(101) surface of α-cristobalite SiO₂ bearing 2.4 trimethylsiloxy and 2.4 OH groups per square nanometer, surface C atom (bonded to 2 H and Si, and to C of the adsorbate; 0.3 Å below the adsorbate-free surface's top heavy atom) beside reacted CF2 (turned into CHF2 (with H from the slab, on C)), adsorption density 0.61 nm⁻² / HSE06 ΔSCF on r2SCAN+rVV10 geometries (remark: its lab check passed, but had no case like this; one of several forms of this termination; other products may be lower) / C 1s core ionization energy (relative to the vacuum level of the surface with no adsorbate, calibrated using one experimental peak) 289.76 eV
wurtzite aluminum nitride (space group P6₃mc), O_N–Ga_Al pair, charge -1, atom: O with 3 Al at 1.76 to 1.83 Å, part of the defect / PBEsol ΔSCF on r2SCAN geometries (remark: such values missed their lab check) / O 1s binding energy minus that of oxygen substituting for nitrogen in charge state +1 -3.08 eV
gas-phase reaction SiH3(NiPr2) + NH3 → SiH2(NH2)(NiPr2) + H2 / transition-state theory on ωB97M(2)//PBE0-D3(BJ) (remark: not checked against measurements; the barrier from the reactants' complex may be much higher) / lg(k′/s⁻¹) at 200 °C and 100 Pa coreactant partial pressure, pseudo-first-order -16.1 / lg(k′/s⁻¹) at 300 °C and 100 Pa coreactant partial pressure, pseudo-first-order -12.9 / lg(k′/s⁻¹) at 400 °C and 100 Pa coreactant partial pressure, pseudo-first-order -10.7
(0001)-oriented wurtzite Al₀.₆₇Sc₀.₃₃N between short-circuited silicon-terminated CoSi₂(111) electrodes, 8 cation planes thick, ordered alloy with zigzag chains of the rarer cation, fluorite-type CoSi2 strained to fit the film, abrupt single-domain model, polarized from bottom to top, with one N moved from the film's outermost layer into the electrode at the bottom interface, one per 83 Å², neutral cell / r2SCAN+rVV10 (remark: not checked against measurements; an electrode reconstructed) / ΔE for N transfer (film → electrode) 3.09 eV / electrons transferred from defect to bottom-electrode atoms (Bader) -0.94 / electron donation from the defect to the top electrode (TE) atoms by Bader partitioning 0.13 / Bader charge of the moved N -2.19 e / depth of the moved N past the electrode's first metal plane 1.33 Å